the gas-phase dissociation Hf(NMe2)3⁺ → Hf(NMe2)2⁺ + NMe2 was studied in ωB97M-V//ωB97X-D3(BJ) (remark: not checked against measurements), where its dissociation energy at 0 K equals 4.27 eV.

Within ωB97M-V//ωB97X-D3(BJ), the gas-phase dissociation ZrCp(NMe2)⁺ (rearranged) → ZrCp⁺ + NMe2 (remark: not checked against measurements) is found to have a dissociation energy at 0 K of 3.99 eV.

the gas-phase dissociation BMe2(AsH3)⁻ (rearranged) → BMe(AsH3)⁻ + CH3 was studied in ωB97M-V//ωB97X-D3(BJ) (remark: not checked against measurements), where its dissociation energy at 0 K equals 7.06 eV.

Within ωB97M-V//ωB97X-D3(BJ), the reaction BF(NH2)2⁺(g) → BF(NH2)⁺(g) + NH2(g) (remark: not checked against measurements) is found to have a dissociation energy at 0 K of 3.03 eV.